DFT results

MoS2 (molybdenum disulphide), 2D form, +2% uniaxial strain along a shortest lattice vector
functional: LDA
ionization potential: 6.10 eV

Ga3TeSeS, sheet, +1.5% biaxial strain in its plane
functional: PBEsol
ionization potential: 5.61 eV